Calculated properties

r2SCAN gives tetragonal MgGeN2 [I-42d, #122] ((110)-plane biaxial strain: -3.6%) an a-axis lattice constant of 4.665 Å, a lattice constant c of 8.268 Å, a density of 4.623 g/cm³, an average nearest-neighbor distance of 1.893 Å, a shortest center-to-vertex distance in the Mg coordination polyhedron of 2.037 Å and a longest Mg–neighbour distance in the first coordination sphere of 2.071 Å. In experiments on unstrained MgGeN2 (Pna21), the density is 4.41 g/cm³ (X-ray density, X-ray powder diffraction).
r2SCAN gives Nb6IrPd [I4/mmm] a density of 10.37 g/cm³, an average nearest-neighbor distance of 2.812 Å, an a-axis lattice constant of 4.649 Å, a lattice constant c of 12.69 Å and an average distance from the Nb site to its 14 nearest neighbors of 3.000 Å.
TASK predicts that rhombohedral CsRhS2 [R-3m, #166] has a calculated direct gap E_g,dir of 1.645 eV.
HSE06 gives rhombohedral CdIn2HfO6 [R3, #146] a m_e* of 0.29 m_0.
MACE-MPA-0 (machine-learned potential) predicts that Na2HgSiS3Te [Cm] has a Hill-averaged shear modulus G_H of 8.29 GPa, a Young's modulus (Voigt–Reuss–Hill average) of 20.91 GPa, a Poisson's ratio (Voigt–Reuss–Hill average) of 0.262, a longitudinal wave velocity of the polycrystalline aggregate of 2.582 km s⁻¹, an isotropic aggregate V_S of 1.467 km s⁻¹ and a Θ_D (elastic) of 162.1 K.
r2SCAN gives tetragonal MgHfN2 [I4_1/amd, #141] (ε_[100] = +1.2%, uniaxial) a lattice constant c of 9.084 Å, a density of 8.613 g/cm³, an average nearest-neighbor distance of 2.184 Å, a shortest center-to-vertex distance in the Hf coordination polyhedron of 2.178 Å, a longest Hf–neighbour distance in the first coordination sphere of 2.231 Å and a ⟨ε_⊥⟩ of -0.312 %.
PBEsol gives L21 MnPd2In (under 5 GPa) a cell volume per atom of 15.2 Å3/atom.
PET-OMAD-S (machine-learned potential) predicts that orthorhombic MoW3N4 [Amm2, #38] has a compression modulus of 350 GPa.